- α-quartz SiO<sub>2</sub>(0001) with 9.7 geminal silanols per nm², 6.3 per nm² of which had OH swapped for Cl, recoil ejection of SiCl2 from the surface, whole SiCl<sub>2</sub> group kicked along the outward surface normal, 2 Si–O bonds to the surface, group's Si atom 3.86 Å below the topmost atom, 1.44 nm² cell, 0 K: HSE06 on r2SCAN geometries (remark: not checked against measurements) energy cost of removing a neutral SiCl<sub>2</sub> group with both fragment and surface held rigid 9.93 eV
- monoclinic HfO<sub>2</sub>(001) after amination, with bridge-bonded NH<sub>2</sub> at 3.8 nm⁻² and bridge-bonded OH at 3.8 nm⁻², surface Hf atom (bonded to 5 O and N, and to O of the adsorbate; 1.1 Å below the adsorbate-free surface's top heavy atom) beside intact adsorbed O3, coverage 0.95 × 10¹⁴ cm⁻²: r2SCAN ΔSCF on r2SCAN+rVV10 geometries (remark: its lab check passed, but had no case like this; the surface is metastable, as it has a lower form; at best metastable, as a reacted form is lower; a bond of the surface opens; less sure for a transition metal in a compound) XPS chemical shift of Hf 4f7/2 from the substrate component -0.24 eV, Hf 4f7/2 CLS in the initial-state approximation, relative to the substrate peak -0.39 eV, final-state contribution to the Hf 4f7/2 core-level shift relative to the substrate peak 0.15 eV